Calculated properties

With N12, we obtain for Sr$_2$PdPtH$_8$ (space group C2/m) (remark: doubtful: it includes the strain energy of another functional's geometry) a heat of formation of -0.31 eV/atom.
With MS1, we obtain for Ti2InAl (space group P4/mmm) a heat of formation of -0.36 eV/atom.
Calculations on BaSrAsI (space group R3m) with LDA yield a heat of formation of -1.62 eV/atom.
Calculations on ordered Ba$_{0.5}$Sr$_{0.5}$Te (space group R3m) with PBEsol yield a heat of formation of -1.70 eV/atom.
Calculations on Sc2In2AlN5 (space group R-3m) with MACE-MPA-0 (machine-learned potential) yield a heat of formation of -0.87 eV/atom.
Calculations on D022 TaPt$_3$ with AM05 yield a heat of formation of -0.72 eV/atom.
Calculations on Al$_3$N$_2$P (space group P3m1) with HSE06 yield a heat of formation of -0.90 eV/atom.
Calculations on Na4SSe (space group P4/mmm) with PBEsol yield a heat of formation of -1.05 eV/atom.
Calculations on Sc$_6$AlFeO$_2$ (space group Fm$\bar{3}$m) with r2SCAN yield a heat of formation of -1.44 eV/atom.
With RPA@r2SCAN, we obtain for ScPd$_2$Si$_2$ (space group I4/mmm) a heat of formation of -0.78 eV/atom.
Calculations on W$_2$V$_4$C$_5$Si (space group P3m1) with PET-OMat-S (machine-learned potential) yield a heat of formation of -0.21 eV/atom.
With HSE06, we obtain for TiNb$_5$N$_3$ (space group Cm) a heat of formation of -1.14 eV/atom.